First-principles data

Compound	Symmetry	Case	Method	Computed widest gap near the Fermi level [eV]	Computed gap between filled and empty levels [eV]
ZnSiN2	R-3m, rhombohedral	Li substitutional on Zn (Li(Zn)), 1 in every 7 substituted	mBJ	4.026	0.000
GeSe2	-	Al substitutional on Ge (Al(Ge)) in a sheet, 8.33% Al substitution	PBE	0.604	0.000